DFT results

At the LDA (VWN) level, ordered Sc0.75In0.25N [Pm-3m, No. 221] (lattice fixed to that of Sc3TiN4) shows a calculated bandgap of 0.00 eV. According to PBEsol, PtAgCuAl [Pmmm] (+1% biaxial strain in the (001) plane) has a calculated bandgap of 0.00 eV. According to HSEsol, B1 MgS (uniaxial strain ∥ [001]: -1.5%, transverse dimensions constant) has a calculated bandgap of 3.73 eV. Measurements on CdSnO3 (ilmenite, R-3) at ambient pressure find a band gap of 3.07 eV. At the PBE+D3(BJ) level, ilmenite CdSnO3 (pressure: 3 GPa) shows a calculated bandgap of 0.95 eV. According to PBE, Ru2CoNiSi8 [Cm, No. 8] has a calculated bandgap of 0.00 eV. At the vdW-DF level, an isolated sheet of VS2 (lattice fixed to that of VSe2) shows a calculated bandgap of 0.00 eV. According to PW91, TiPtZn2 [Fm-3m, No. 225] has a calculated bandgap of 0.00 eV. At the LDA level, VWSi4 [F222, No. 22] (lattice fixed to that of TiWSi4) shows a calculated bandgap of 0.00 eV. At the PBEsol level, GdAgOSe [I4_1md, No. 109] shows a calculated bandgap of 0.67 eV. According to HSE06@PBE, an isolated sheet of ordered GeTe0.5Se0.5 has a calculated bandgap of 1.21 eV. According to LDA, ordered CdAl0.5In1.5O4 [R-3m, No. 166] (biaxially strained by +3.6% in the (0001) plane, cell otherwise fixed) has a calculated bandgap of 0.55 eV. Experimentally, unstrained Ca2SnO4 (Pbam) has a band gap of 5.05 eV. According to HSE06@PBE, Ca2SnO4 [Pbam, No. 55] (ε_[001] = -1.5%, uniaxial) has a calculated bandgap of 4.40 eV.